According to PBEsol ΔSCF on r2SCAN+rVV10 geometries, a surface Co atom (bonded to 7 Si, and to Ti of the adsorbate; 0.5 Å below the adsorbate-free surface's top heavy atom) beside intact adsorbed TiBr4 on bare CoSi2(111), ending in a Si-Co-Si trilayer (coverage 0.91 per nm²) (remark: its lab check passed, but had no case like this; partly dissociated, with a bond stretched by over 18%; at best metastable, as a reacted form is lower) has a binding energy offset of the cobalt 2p3/2 photoemission peak from the substrate's own peak of 0.26 eV.
According to RPBE ΔSCF on r2SCAN+rVV10 geometries, a surface Co atom (bonded to H and 9 Co; level with the adsorbate-free surface's top heavy atom; one of 2 alike) beside the adsorbed product of the step NMe2* → MeN=CH2* + H* (earlier: NMe2 is adsorbed alone) on bare Co(0001) (coverage 1.19 per nm²) (remark: its lab check passed, but had no case like this; the product may have lower forms; about the mean of a spin-split line) has a binding energy offset of the cobalt 2p3/2 photoemission peak from the substrate's own peak of -0.11 eV.